Computed values

With DFT (PBEsol), we obtain for rhombohedral Li₅Tl₂ (R3̄m, no. 166) a ρ_calc of 5.82 g/cm^3 and a DOS at E_F of 0.34 per eV per atom.
With derived from perturbation theory for the dielectric response (r2SCAN), we obtain for Tl2HgSiTe4 (I-42m) a refractive index for light polarised along the slowest principal axis of 3.60 and a mean Born effective charge Z* of thallium of 2.49 e.